Task: estimate the PBEsol result for trigonal Co$_{2}$Si$_{2}$Ge (space group P$\bar{3}$m1) (on the lattice of Co2Ga2Ge).
Answer: c-axis resistivity–mean free path product 27.51 10⁻¹⁶ Ω m²